Formula	Symmetry	Case	Functional	Remark	Result
HZO	Pc	S_O center, on the O site with 2 Hf + 1 Zr neighbours at a mean 2.11 Å, net spin 1 μB at charge +1 and 0 μB at charge 0	DD-r²SCAN	one charge is never the lowest (negative U); the host also self-traps holes; such values missed their lab check	emission FWHM at 0 K for hole capture in charge state 0 0.47 eV
monoclinic HfO2	P21/c	S on O's site next to interstitial H, on the O site with 3 Hf neighbours at a mean 2.08 Å, net spin 1 μB at charge +2 and 0 μB at charge +1	DD-r²SCAN	it has rearranged away from the named sites; one charge is never the lowest (negative U); the host also self-traps holes; such values missed their lab check	emission FWHM at 0 K for hole capture in charge state +1 0.48 eV
wurtzite GaN	P63mc	P on N's site next to interstitial F, net spin 1 μB at charge 0 and 0 μB at charge -1	HSE06	one charge is never the lowest (negative U); such values missed their lab check	spectral width of the emission at T = 0 K (e⁻ capture, initial q = 0) 0.53 eV; emission FWHM at 0 K for hole capture in charge state -1 0.37 eV
hexagonal lanthana	-	N_O center, net spin 2 μB at charge +3 and 1 μB at charge +2	HISS	one charge is never the lowest (negative U); such values missed their lab check	spectral width of the emission at T = 0 K (e⁻ capture, initial q = +3) 0.48 eV
IGZO	P2/m	N_O-Zn_Ga complex, with its cations ordered, on the O site with 2 Ga + 2 Zn neighbours at a mean 1.99 Å, net spin 2 μB at charge 0 and 1 μB at charge -1, in a metastable form at charge -1	DD-r²SCAN	one charge is never the lowest (negative U); the pair isn't bound at some charges; such values missed their lab check	spectral width of the emission at T = 0 K (e⁻ capture, initial q = 0) 0.49 eV; emission FWHM at 0 K for hole capture in charge state -1 0.43 eV